{"compound": "CoMn", "space_group": "P4/mmm, tetragonal", "method": "RPA@PBEsol", "remark": "not the ground state; doubtful: it includes the strain energy of another functional's geometry", "E_form [eV atom⁻¹]": 0.10}
{"compound": "NiPtFe4", "space_group": "Cmmm, orthorhombic", "method": "r2SCAN", "remark": "doubtful: it includes the strain energy of another functional's geometry", "E_form [eV atom⁻¹]": -0.10}
{"compound": "W3MoSi8", "space_group": "Cmmm", "method": "LDA", "density of states N(E) averaged over approximately EF ± 0.4 eV [states/eV per atom]": 0.130}
{"compound": "Cu4Co3Nb3", "space_group": "P3m1, trigonal", "method": "r2SCAN", "magnetic moment per atom [μB/atom]": 0.52}